[vdW-DF2] Ba3Mg2In7 (space group C2/m), neutral Mg vacancy, 36-atom cell: density of states within about 0.4 eV of the Fermi level = 0.507 states/eV per atom
[r2SCAN] Fe2Ni7 (space group P-62m), neutral Ni vacancy (11-fold site), 27-atom cell: density of states within about 0.4 eV of the Fermi level = 0.892 states/eV per atom, spin polarisation near the Fermi level = -66.94 %, net spin moment of the cell = 30.77 μB, largest spin moment on one atom = 3.022 μB
[rev-vdW-DF2] A15-type V3Ge, La_V, 1/24 substitution: density of states within about 0.4 eV of the Fermi level = 1.148 states/eV per atom
[PBEsol+SOC] Fe9PtPd2 (space group P-3m1, No. 164): density of states within about 0.4 eV of the Fermi level = 1.180 states/eV per atom, largest spin moment on one atom = 2.611 μB, largest orbital moment on one atom, in size = 0.077 μB
[PBEsol] La2IrGe3 (space group Fmmm, No. 69), Mn_Ir, 1/4 substitution: density of states within about 0.4 eV of the Fermi level = 0.545 states/eV per atom, spin polarisation near the Fermi level = -13.35 %, net spin moment of the cell = 2.689 μB, largest spin moment on one atom = 2.814 μB
[OFR2] PtTe (space group R-3m, No. 166), Cr_Pt, 1/14 substitution: density of states within about 0.4 eV of the Fermi level = 0.498 states/eV per atom, spin polarisation near the Fermi level = 1.25 %, net spin moment of the cell = 2.743 μB, largest spin moment on one atom = 2.958 μB
[HSE06] TiV27Co4 (space group I4/mmm, No. 139): density of states within about 0.4 eV of the Fermi level = 0.916 states/eV per atom
[BEEF-vdW] MnFe2Ni (space group P4mm, No. 99), Cu_Ni, 1/9 substitution (remark: doubtful: the cells may be in different spin or electronic states, so their differences needn't come from the stated change): density of states within about 0.4 eV of the Fermi level = 1.255 states/eV per atom, spin polarisation near the Fermi level = 2.12 %, net spin moment of the cell = 31.93 μB, largest spin moment on one atom = 2.171 μB